DFT results

| formula | space group | case | method | result |
|---|---|---|---|---|
| IrRhZnGa | F-43m | +3% biaxial strain in the (110) plane, other dimensions held | HSE06 hybrid DFT | density of states within about 0.2 eV of the Fermi energy 0.209 states/eV per atom; ⟨v_F⟩ 10.95 10⁵ m/s; strain energy per atom 35.79 meV/atom; mean in-plane normal stress in the tension-positive convention 13.04 GPa |
| TiCuZnCd | Pmmm, orthorhombic | same cell size and shape as TiCuZnAl | r2SCAN meta-GGA | density of states within about 0.2 eV of the Fermi energy 0.990 states/eV per atom; ⟨v_F⟩ 3.291 10⁵ m/s |
| W2N | P6_3/mmc, hexagonal | (10-10) biaxial strain, ε = +4.5% | HSE06 hybrid DFT | density of states within about 0.2 eV of the Fermi energy 0.389 states/eV per atom; strain energy per atom 84.90 meV/atom; mean in-plane normal stress in the tension-positive convention 22.43 GPa |
| CaZnSn | C2/m, monoclinic | - | r2SCAN+SOC | density of states within about 0.2 eV of the Fermi energy 0.318 states/eV per atom |
| In4AlAs3Sb2 | R3m | +0.75% biaxial strain in the (0001) plane | optB88-vdW | density of states within about 0.2 eV of the Fermi energy 0.040 states/eV per atom |
| In2GaAsBi2 | Cm, monoclinic | same cell size and shape as In2GaAsSb2 | PBEsol+D3(BJ) | density of states within about 0.2 eV of the Fermi energy 0.395 states/eV per atom |
| MgZr3Cu2NiAl2 | Amm2, orthorhombic | - | HSE06 hybrid DFT | density of states within about 0.2 eV of the Fermi energy 0.331 states/eV per atom |
| Hf3Ru2Ni | P4/mmm | - | GGA-PBEsol | density of states within about 0.2 eV of the Fermi energy 0.680 states/eV per atom; shear modulus (VRH average) 78.08 GPa; VRH-averaged elastic modulus E 206.4 GPa; single-crystal elastic constant C11 327.0 GPa; single-crystal elastic constant C12 127.1 GPa; single-crystal elastic constant C13 140.3 GPa |
| Sb3Te2 | R-3m, rhombohedral | - | r2SCAN meta-GGA | density of states within about 0.2 eV of the Fermi energy 0.531 states/eV per atom |
| HfZrC | Pmn21 | on the lattice of HfTiC | GGA-PBEsol | density of states within about 0.2 eV of the Fermi energy 0.627 states/eV per atom; orientation-averaged ρλ product 10.86 10⁻¹⁶ Ω m² |
| NbTi3Sb2P2 | P3m1 | +3% uniaxial strain along [0001] | TASK | density of states within about 0.2 eV of the Fermi energy 0.405 states/eV per atom |
| MnNiP4 | P2/m, monoclinic | - | r2SCAN meta-GGA | density of states within about 0.2 eV of the Fermi energy 0.128 states/eV per atom |